First-principles data

With HSE06+D3, we obtain for Sr2ICl3 (P3m1) a computed band gap Eg of 5.6 eV.